Simulation summary

La2 O9 Th3 [No. 164], temperature: 300 | Boltzmann equation in PET-MAD, on a structure that the potential relaxed and DFT didn't | mean phonon thermal conductivity κph at 300 K from the Peierls-Boltzmann equation with a learned interatomic potential 4.06 W/(m K) | largest eigenvalue of the κl tensor at 300 K (MLIP + BTE) 4.58 W/(m K) | MLIP-BTE phonon thermal conductivity at 300 K, minimised over all directions 3.03 W/(m K) | MLIP-based Boltzmann-transport lattice thermal conductivity anisotropy (highest/lowest direction) at 300 K 1.51 | isotropic average of κl at 300 K in the absence of isotopic disorder (MLFF-based Boltzmann transport calculation) 4.06 W/(m K) | mean relative phonon linewidth at 300 K (BTE, machine-learning potential) 3.3 %